formula, space group, case, theory, result
ordered PdSn0.5Ge0.5, Pmn21, "(100) face, 3.6 Å film", DFT (LDA), γ_surf 1.23 J/m^2
In3Al3AsSb5, Pm, "neutral In-on-Sb antisite (site 2 of 5), 24-atom cell, from the pure elements", DFT-PBEsol, ΔE_f 1.16 eV
Sc2InY2N5, Immm, "(010) face, 7.0 Å film", DFT (LDA), computed VBM–CBM gap 0.60 eV
InAlGa2O6, R3, -, SevenNet-l3i5 (machine-learned potential), Debye temperature derived from elastic moduli 561.1 K